ScZrBi (space group I4/mmm); DFT (PBE); net magnetic moment μ 0.00 Bohr magnetons per atom